Calculated properties

Y2NiZn intermetallic (Fm-3m), (110) slab, 12.1 Å film by MS1 → near-Fermi-level density of states (DOS, window half-width ≈ 0.2 eV) 0.655 states/eV per atom
TiCoAl intermetallic (I4mm), (100) slab, 4.2 Å film by DFT-PBEsol → near-Fermi-level density of states (DOS, window half-width ≈ 0.2 eV) 0.955 states/eV per atom, DOS spin polarization near EF -16.27 %, maximum local spin moment 0.937 Bohr magnetons
orthorhombic RuB2(100) slab, 5.7 Å film by hybrid DFT (HSE06) → near-Fermi-level density of states (DOS, window half-width ≈ 0.2 eV) 0.218 states/eV per atom
W2RuNi (I4/mmm) by DFT (r2SCAN) → near-Fermi-level density of states (DOS, window half-width ≈ 0.2 eV) 0.438 states/eV per atom, mean Fermi speed 6.743 10⁵ m/s
CoCu2Al4 intermetallic (Cm), (010) slab, 4.1 Å film by DFT (LDA) → near-Fermi-level density of states (DOS, window half-width ≈ 0.2 eV) 0.577 states/eV per atom, maximum local spin moment 1.308 Bohr magnetons
TiV5 intermetallic (Cmmm), (100) slab, 6.4 Å film by TM → near-Fermi-level density of states (DOS, window half-width ≈ 0.2 eV) 1.688 states/eV per atom
SnNiRhLaAs(100) slab (P4/nmm), 4.3 Å film by r²SCAN+rVV10 → near-Fermi-level density of states (DOS, window half-width ≈ 0.2 eV) 0.660 states/eV per atom
GaIn4Te4Se (Imm2) by BEEF-vdW → near-Fermi-level density of states (DOS, window half-width ≈ 0.2 eV) 0.472 states/eV per atom
YCu2Zn intermetallic (Pnma), (100) slab, 3.4 Å film by HSE12+SOC (remark: doubtful) → near-Fermi-level density of states (DOS, window half-width ≈ 0.2 eV) 0.507 states/eV per atom
Pt5Cu2Ga intermetallic (Pbam), (100) slab, 13.4 Å film by DFT-PBEsol → near-Fermi-level density of states (DOS, window half-width ≈ 0.2 eV) 0.677 states/eV per atom
TaHfSSe3 (Pm) by TM → near-Fermi-level density of states (DOS, window half-width ≈ 0.2 eV) 0.355 states/eV per atom
ScPdCuSn intermetallic (F-43m), (110) slab, 6.8 Å film by hybrid DFT (HSE06) → near-Fermi-level density of states (DOS, window half-width ≈ 0.2 eV) 0.536 states/eV per atom
Ag2Zn3Ga2 intermetallic (C2/m), (100) slab, 17.3 Å film by TM → near-Fermi-level density of states (DOS, window half-width ≈ 0.2 eV) 0.319 states/eV per atom
scandium niobium germanide (ScNbGe), (001) film, about 7 Å thick (on the ordered crystal's own axes), with La for the outermost Sc by BEEF-vdW → near-Fermi-level density of states (DOS, window half-width ≈ 0.2 eV) 0.971 states/eV per atom
tungsten vanadium oxide (WVO4) (Pmn2_1), (100) slab, 7.0 Å film by DFT (r2SCAN) → near-Fermi-level density of states (DOS, window half-width ≈ 0.2 eV) 0.248 states/eV per atom, DOS spin polarization near EF 92.12 %, maximum local spin moment 1.709 Bohr magnetons
MgRh2Zn2 intermetallic (P4/mbm), (100) slab, 10.3 Å film by hybrid DFT (HSE06) → near-Fermi-level density of states (DOS, window half-width ≈ 0.2 eV) 0.271 states/eV per atom
Ru4FeGa5 intermetallic (P4/mmm) by HSE03 → near-Fermi-level density of states (DOS, window half-width ≈ 0.2 eV) 0.425 states/eV per atom, DOS spin polarization near EF -20.29 %, maximum local spin moment 2.593 Bohr magnetons
MnCuGa intermetallic, (11-20) film, about 8 Å thick, with Ni for the outermost Cu by hybrid DFT (HSE06) → near-Fermi-level density of states (DOS, window half-width ≈ 0.2 eV) 0.273 states/eV per atom, DOS spin polarization near EF -19.11 %, maximum local spin moment 4.219 Bohr magnetons
LaCuIn (P-62m), (10-10) surface, 19.3 Å film by DFT-PBEsol → near-Fermi-level density of states (DOS, window half-width ≈ 0.2 eV) 0.754 states/eV per atom
Pt3Pd2Zn4 intermetallic (P-3m1), (0001) slab, 8.0 Å film by hybrid DFT (HSE06) (remark: doubtful) → near-Fermi-level density of states (DOS, window half-width ≈ 0.2 eV) 0.207 states/eV per atom
magnesium hafnium sulfide (MgHf2S4) (C2/m) by DFT (r2SCAN) → near-Fermi-level density of states (DOS, window half-width ≈ 0.2 eV) 0.377 states/eV per atom
La3In2 intermetallic (Immm), (010) slab, 3.7 Å film by mBEEF → near-Fermi-level density of states (DOS, window half-width ≈ 0.2 eV) 1.835 states/eV per atom
Zr2NbAg (P4/mmm), (110) surface, 7.2 Å film by DFT (LDA) → near-Fermi-level density of states (DOS, window half-width ≈ 0.2 eV) 1.478 states/eV per atom
PdAu6In2 intermetallic (C2/m), (010) slab, 4.1 Å film by hybrid DFT (HSE06) (remark: doubtful: the cells may differ in a second way, such as a distortion that only some of them made, so their differences needn't come from the stated change) → near-Fermi-level density of states (DOS, window half-width ≈ 0.2 eV) 0.176 states/eV per atom